DFT results

Task: estimate the DFT-HSE06 result for YPd6Ga4 (P-6m2).
Answer: density of states within about 0.4 eV of the Fermi level 0.339 states/eV per atom

Task: estimate the r²SCAN+D4 result for a neutral H interstitial in InGa3AsSb3 (R3m) (32-atom cell).
Answer: density of states within about 0.4 eV of the Fermi level 0.112 states/eV per atom

Q: What does DFT-r2SCAN give for Zr2TiFe2Cu (I4/mmm)?
A: The density of states within about 0.4 eV of the Fermi level is 0.707 states/eV per atom and the energy of mixing from Zr3Fe2Cu and Ti3Fe2Cu in the P4/mmm structure is 39.73 meV/atom.

Task: estimate the DFT (LDA) result for a substitutional Pd impurity at the Al site (Pd_{Al}) in D0c Pt3Al (Pd doping level: 25%).
Answer: density of states within about 0.4 eV of the Fermi level 0.902 states/eV per atom

Q: What does mBEEF give for a neutral Sb-on-Au antisite in AuAgSb (F-43m) (24-atom cell)?
A: The density of states within about 0.4 eV of the Fermi level is 0.342 states/eV per atom.

Q: What does rVV10 give for ordered Hf0.75Ti0.25Te2 (R-3m)?
A: The density of states within about 0.4 eV of the Fermi level is 0.370 states/eV per atom, the shear modulus (Hill average) is 12.69 GPa, the Young's modulus (Hill average) is 33.11 GPa, the elastic constant C11 is 69.22 GPa, the elastic constant C12 is 16.67 GPa and the elastic constant C13 is 13.80 GPa.

Q: What does HISS give for Cu3Sn (P63/mmc)?
A: The density of states within about 0.4 eV of the Fermi level is 0.222 states/eV per atom.

Task: estimate the DFT-PBEsol result for LaAu9Bi2 (C2/m).
Answer: density of states within about 0.4 eV of the Fermi level 0.426 states/eV per atom